Simulation summary

- rutile tin(IV) oxide, point defect Ru_Sn: HSE06 hybrid DFT Ru–O nearest-neighbour bond length for charge +1 1.95 angstrom, displacement of Ru from the lattice site in charge state +1 0.00 angstrom, Ru–O nearest-neighbour bond length for charge 0 1.98 angstrom, displacement of Ru from the lattice site in charge state 0 0.00 angstrom
- amorphous InGaZnO4 of low density (5.24 g/cm³), O atom (bonded to 2 Ga and 1 Zn at 1.81 to 1.92 Å), defect-free, quenched sample 5: HSE06 on r²SCAN geometries (remark: such values missed their lab check; a learned potential made the glass) C_Q(¹⁷O) 5.79 MHz